First-principles data

crystal; symmetry; case; functional; remark; result
Mg2RuGa3; R-3m; -3% biaxial strain in the (0001) plane; SevenNet-l3i5 (machine-learned potential); -; lowest optical phonon at the zone centre (negative if imaginary) 40.58 cm⁻¹
WPt3; P4/mmm; -; DFT (PBEsol); -; volume 15.1 Å³/atom
rhombohedral LaAlO3; R-3c; +1.6% uniaxial strain along [0001], other dimensions held; r2SCAN meta-GGA; -; "mean distance to the nearest neighbour 2.035 Å; shortest distance from O to its first shell of neighbours 1.913 Å; longest distance from O to its first shell of neighbours 1.913 Å"
CsRbI2; P4/mmm; -; SCAN+rVV10; -; calculated smallest direct gap 4.498 eV
MgYAu2; Fm-3m; -; r2SCAN meta-GGA; -; "density of states within about 0.2 eV of the Fermi level 0.502 states/eV per atom; mean Fermi velocity 7.793 10⁵ m/s; Drude plasma energy (mean over directions) 6.631 eV; resistivity times mean free path, ρλ (mean over directions) 9.948 10⁻¹⁶ Ω m²"
KRb3Sr4Bi4; I4mm; -; DFT (PBEsol); -; volume 45.9 Å³/atom
HfRhPtZn; I-4m2; -; DFT-LDA; -; "density of states within about 0.2 eV of the Fermi level 0.282 states/eV per atom; mean Fermi velocity 7.429 10⁵ m/s"
CsRb5Cl2Br4; C2/m; -; HSE06 hybrid DFT; -; "mean distance from Cs to its 6 nearest neighbours 3.559 Å; mean distance from Rb to its 6 nearest neighbours 3.451 Å"
BaGeAs2O8; C2/m; -0.5% biaxial strain in the (001) plane; HSE06 hybrid DFT; -; volume 14.1 Å³/atom
Na2LaBiTeS3; Pm; -0.5% uniaxial strain along [001]; MACE-MPA-0+D3(BJ) (machine-learned potential); -; volume 25.9 Å³/atom
wurtzite germanium carbide; -; -; PET-OMAD-S (machine-learned potential); -; "shear modulus (Hill average) 151.4 GPa; Young's modulus (Hill average) 353.5 GPa; highest zone-centre vibration of the computed cell 767.1 cm⁻¹; energy of mixing from Ge and C in the P63/mmc structure 350.1 meV/atom; Poisson's ratio (Hill average) 0.167; longitudinal speed of sound in a polycrystal 8.008 km/s"
YSc2InN4; P4/mmm; +1% biaxial strain in the (001) plane; PBEsol on HSE06 bands with spin–orbit coupling; doubtful; "electron mobility at 300 K (mean over directions) 1095 cm²/(V s); electron mobility at 300 K (in the strained plane, on average) 1100 cm²/(V s); electron mobility at 300 K (normal to the strained plane) 1083 cm²/(V s); hole mobility at 300 K (mean over directions) 124.6 cm²/(V s); hole mobility at 300 K (in the strained plane, on average) 114.0 cm²/(V s); hole mobility at 300 K (normal to the strained plane) 145.9 cm²/(V s)"